Computed values

With ωB97M-V//ωB97X-D3(BJ), we obtain for the addition channel of the gas-phase WO2Cl2 + HCOOH reaction leading to WO(HCOO)(OH)Cl2 an Eckart tunneling correction factor for the highest transition state at 100 °C of 1, an Eckart tunneling correction factor for the highest transition state at 200 °C of 1, an Eckart tunneling correction factor for the highest transition state at 300 °C of 1 and an Eckart tunneling correction factor for the highest transition state at 400 °C of 1.
Calculations on the gas-phase reaction between Ta(N(CH3)2)5 and BH3 that forms TaH(N(CH3)2)4 and BH2N(CH3)2 with ωB97M-V//ωB97X-D3(BJ) yield an Eckart tunneling correction factor for the highest transition state at 100 °C of 1, an Eckart tunneling correction factor for the highest transition state at 200 °C of 1, an Eckart tunneling correction factor for the highest transition state at 300 °C of 1 and an Eckart tunneling correction factor for the highest transition state at 400 °C of 1.